ordered Sn₀.₅Si₀.₅O₂(010) surface (Cmmm, No. 65), 9.8 Å thin film | PBE | IP: 7.0 eV
ordered Sn₀.₅Ge₀.₅(110) surface (F4̄3m, No. 216), 8.6 Å slab, dangling bonds saturated with H | PBE+D3(BJ) | IP: 4.5 eV
zinc-blende AlAs (F-43m), (110) surface, 16.1 Å film | PBEsol | IP: 5.4 eV; vs measured: AlAs (F-43m): ionisation energy 6 eV
Al₂MgN₂(112̄0) surface (R3̄m, No. 166), 9.1 Å thin film | HSE06 | IP: 4.4 eV